First-principles data

Q: What does PBE give for the (110) surface of HfTi3 (Pmmm) (7.3 Å film)?
A: The near-Fermi-level density of states (DOS, window half-width ≈ 0.2 eV) is 2.076 states/eV per atom.

Task: estimate the PBE result for ZrTi5N6(010) surface (C2/m) (13.7 Å film).
Answer: mean NN distance 2.074 Å, slab thickness between the outermost nuclei 12.16 Å and shortest interatomic contact 2.006 Å

Q: What does PBE give for Tl2Ga2Se2TeS (Fmm2) (remark: doubtful: the cell and its end members may not have kept one structure)?
A: The enthalpy of mixing ΔH_mix from the Fmmm end members TlGaSeTe and TlGaSeS is 6.889 meV per atom.

Task: estimate the PBE0@PBE result for Si.
Answer: theoretical Eg 1.76 eV
In experiments on it, the band gap is 1.1 eV (bulk).

Task: estimate the PBEsol result for SrGaAl(11-20) surface (P-6m2) (8.7 Å film).
Answer: work function Φ 3.61 eV

Task: estimate the r²SCAN result for a (001) slab of hübnerite (MnWO4) (10.0 Å film).
Answer: maximum spin magnetic moment on a single atom 4.461 μ_B

Task: estimate the SevenNet-0 (machine-learned potential) result for CoAuSb4 (P2/m).
Answer: lowest q = 0 optical phonon frequency ν_opt (minus sign if imaginary) 34.01 1/cm

Task: estimate the PBE result for ScVSi2S2 (P4mm).
Answer: theoretical Eg 0.00 eV

Task: estimate the PBEsol result for the (111) surface of IrAl3 (Pm-3m) (6.7 Å film) (remark: doubtful: the k-mesh, or the interpolation on it, may be too coarse).
Answer: near-Fermi-level density of states (DOS, window half-width ≈ 0.2 eV) 0.416 states/eV per atom

Q: What does PBE give for a neutral Ta vacancy in TaSe2 (P63/mmc) (24-atom cell)?
A: The near-Fermi-level density of states (DOS, window half-width ≈ 0.4 eV) is 0.571 states/eV per atom.

Task: estimate the PBEsol result for a 2D sheet of SnZrTeSSe2 (remark: doubtful).
Answer: work function Φ 5.54 eV

Task: estimate the PBE result for Mg2CdZnO4(11-20) surface (P3m1) (6.7 Å film).
Answer: EA 4.05 eV